First-principles data

When the (0001) surface of Ba6Sr8Ni (R-3) (13.9 Å film) is calculated with r2SCAN, the work function Φ is 2.47 eV.

We ran LDA on the (110) face of HfPdAgIn (F-43m, no. 216) (d_slab = 11.6 Å) and found that its work function Φ is 4.60 eV.

We ran HSE06 on the (10-10) surface of TiV2 (P63/mmc) (4.3 Å film) and found that its work function Φ is 4.04 eV.

We ran r2SCAN on the (10-10) surface of CoPt3 (R-3m) (7.8 Å film) and found that its work function Φ is 5.28 eV.

When the (10-10) face of Ti6CuGa2 (P-62m, no. 189) (d_slab = 6.3 Å) is calculated with r2SCAN, the work function Φ is 4.17 eV.

When the (10-10) face of VCu2 (P6/mmm, no. 191) (d_slab = 10.7 Å) is calculated with OFR2, the work function Φ is 5.06 eV.

We ran HSE06 on the (010) surface of Ca2AuGe2 (C2/m) (6.6 Å film) and found that its work function Φ is 3.64 eV.

We ran HSE03 on the (100) face of Hf2TiCrN4 (I-4m2, no. 119) (d_slab = 6.6 Å) and found that its work function Φ is 2.44 eV.

We ran PBEsol on an atomically thin sheet of HfNb2Se6 and found that its work function Φ is 5.13 eV.

We ran mBEEF on the (001) face of aluminium (Al) (P4132, no. 213) (d_slab = 6.9 Å) and found that its work function Φ is 4.29 eV. As measured, Al (fcc, Fm-3m) has a work function of 4.41 eV ((001) face).

When the (001) face of Pt2Cu13 (P-1, no. 2) (d_slab = 10.9 Å) is calculated with PBEsol, the work function Φ is 4.78 eV.

When a (110) slab of LaY4Au5 (ca. 10 Å thick, outermost gold exchanged for nickel) is calculated with PBEsol, the work function Φ is 3.00 eV.

When the (10-10) face of Pd7Cu4Ga (P-3m1, no. 164) (d_slab = 3.7 Å) is calculated with r2SCAN+rVV10, the work function Φ is 4.77 eV.

We ran r2SCAN on the (10-11) surface of Ir3Zn2 (R-3m) (7.1 Å film) and found that its work function Φ is 4.89 eV.

We ran r2SCAN on the (010) face of Ca2YAu3 (Cmmm, no. 65) (d_slab = 15.2 Å) and found that its work function Φ is 2.91 eV.

We ran r2SCAN on a (100) film of Zr2ZnIn (about 11 Å thick ({110} on the underlying tetragonal axes), with Cd for the outermost In) and found that its work function Φ is 3.91 eV.

When the (110) face of IrRh2Ni2Al5 (P4/mmm, no. 123) (d_slab = 8.3 Å) is calculated with LDA, the work function Φ is 4.87 eV.

When the (001) surface of ZrCoGe (Pnma) (7.1 Å film) is calculated with SOGGA, the work function Φ is 3.51 eV.

When the (100) face of V8N (P42/mnm, no. 136) (d_slab = 17.2 Å) is calculated with SOGGA, the work function Φ is 4.67 eV.

When the (11-20) face of CoNiCu2 (P3m1, no. 156) (d_slab = 6.2 Å) is calculated with r2SCAN, the work function Φ is 4.42 eV.

We ran PBEsol on the (10-11) surface of Sn4SbP2 (R-3m) (10.5 Å film) and found that its work function Φ is 4.58 eV.

We ran PBEsol on a (111) slab of Mg3Ga (slab thickness of about 12 Å) and found that its work function Φ is 3.79 eV.

When the (0001) face of IrZn2Ge (P63/mmc, no. 194) (d_slab = 16.4 Å) is calculated with HSE06, the work function Φ is 3.80 eV.

We ran r2SCAN+SOC on the (100) face of Sc2Al3Ge2 (C2/m, no. 12) (d_slab = 14.4 Å) and found that its work function Φ is 4.02 eV.